DFT results

formula; symmetry; system; functional; remark; surface energy [J m-2]
EuY2O4; Fd-3m; (211) surface; r2SCAN meta-GGA; may be polar; 1.24